DFT results

Sb₂OS₂ in Cmc2₁, (100) slab, d_slab = 5.8 Å by DFT (r2SCAN) -> surface energy 0.4 J/m²
TeSe₂ in C2/m, free-standing 2D crystal, 3L by rVV10 -> mean electron mass 0.20 electron masses
Zr3Ti5Cd4Au4 in Pm by PET-OMat-S (machine-learned potential) -> volume 19 Å³ per atom
Sc2In3 in P4/m, (100) surface, 17.7 Å film by hybrid DFT (HSE06) -> calculated band gap 0.0 eV
Sn2WMo2S10 in P1 by DFT (r2SCAN) -> calculated widest gap near the Fermi level 0.412 eV, calculated gap between filled and empty levels 0.412 eV
palladium selenide Pd₃Se₂ in Cmcm, S substitutional on Se (SSe) (8-fold site), 1-in-12 replacement by DFT (r2SCAN) -> density of states within about 0.4 eV of the Fermi level 0.591 states/eV per atom
B2 PdCu in Pm-3m, Re substituting for Pd, 1 in 16 by mBEEF (remark: doubtful: it includes the strain energy of another functional's geometry) -> substitution energy 2.3 eV
tantalum titanium tin selenide TaTi₂SnSe₈ in P3m1, neutral Se monovacancy (VSe) (site 2 of 8), calculated in a cell of 36 atoms by rev-vdW-DF2 -> density of states within about 0.4 eV of the Fermi level 0.399 states/eV per atom
ordered Mg₀.₄Zn₀.₆S₀.₄Te₀.₆ in R3m by hybrid DFT (HSE06) -> calculated band gap 1.6 eV
beta-Ta₂N, Se substitutional on N (SeN) (site 2 of 2), 1-in-9 replacement by hybrid DFT (HSE06) -> substitution energy 5.4 eV
ordered In₀.₅Ga₀.₅P in Cm, (010) slab, d_slab = 4.0 Å by DFT (r2SCAN) -> surface energy 0.6 J/m²
SrAuSbSe₃ in P2₁/m by DFT-PBEsol -> bulk modulus 47 GPa